Computed values

Q: What does r²SCAN give for Na₂Tl₂OBr₂ [I4/mmm]?
A: The ε_∞ is 4.16.

Q: What does r²SCAN give for Mg₃Al₂Si₆O₁₈ [Cccm]?
A: The ε_∞ is 2.34, the lowest optical phonon frequency at Γ is 75 cm-1 and the highest zone-centre vibrational frequency including the LO shift is 1228 cm-1.

Task: estimate the r²SCAN result for V₄MoO₁₃ [Pm].
Answer: ε_∞ 5.20, minimum optical vibrational frequency -58 cm-1, highest zone-centre vibrational frequency including the LO shift 1093 cm-1, largest principal refractive index 2.45 and largest principal Born effective charge of V 10.19 e

Q: What does r²SCAN give for Pb(SCN)Cl [Pnma]?
A: The ε_∞ is 5.04.

Task: estimate the r²SCAN result for sulvanite-type copper tantalum selenide.
Answer: ε_∞ 6.58, lowest optical phonon frequency at Γ 75 cm-1, highest zone-centre vibrational frequency including the LO shift 284 cm-1 and 1/ε_∞ − 1/ε_0 0.0057

Q: What does r²SCAN give for Sr₂ScVO₆ [C2/m]?
A: The ε_∞ is 5.70, the lowest optical phonon frequency at Γ is 35 cm-1, the highest zone-centre vibrational frequency including the LO shift is 816 cm-1 and the mean polar phonon frequency is 115 cm-1.

Task: estimate the r²SCAN result for MgIn2Se4 [P21/m].
Answer: ε_∞ 6.37

Task: estimate the r²SCAN result for zircon-type NbBO₄.
Answer: ε_∞ 5.47, minimum optical vibrational frequency 150 cm-1, highest zone-centre vibrational frequency including the LO shift 1143 cm-1 and negative-permittivity bandwidth in the 770–1250 cm⁻¹ range 90 cm-1

Task: estimate the r²SCAN result for RbBiF6 [P42/m].
Answer: ε_∞ 2.06, lowest optical phonon frequency at Γ 21 cm-1 and highest zone-centre vibrational frequency including the LO shift 589 cm-1

Q: What does r²SCAN give for Na₂TiAs₂ [Ibam]?
A: The ε_∞ is 9.04.

Task: estimate the r²SCAN result for NaAuBr₄ [I4/mcm].
Answer: ε_∞ 5.41

Task: estimate the r²SCAN result for Ba₂SrZr₂O₇ [I4/mmm].
Answer: ε_∞ 4.18, minimum optical vibrational frequency -25 cm-1 and highest zone-centre vibrational frequency including the LO shift 763 cm-1